DFT results

Calculations on a C atom (bonded to 4 Si at 1.87 to 1.89 Å; 4.9 Å from the defect's centre; 3.9 Å into the 4H-SiC from the interface at the Si face (0001) of 4H-SiC) at interstitial H (charge -1; 7.0 Å into the 4H-SiC from the interface at the C face (000-1) of 4H-SiC) in a stack of SiO2/4H-SiC (polar faces, model 3) with r2SCAN ΔSCF on HSE06 geometries (remark: atoms' shifts narrowly missed their lab check; one small model of the interface) yield an EB(C 1s) − ⟨EB⟩(C 1s inside defect-free 4H-SiC) of -0.40 eV.